compound; symmetry; theory; density [g/cm^3]; decomposition energy ΔEd (compound minus competing phases) [meV per atom]; atomisation energy per atom [eV/atom]; measured
ThB₄H₁₆; I4̄2m, no. 121; r2SCAN+rVV10; 3.20; -82; 3.53; ThB4H16 (P41212): density 2.59 g/cm³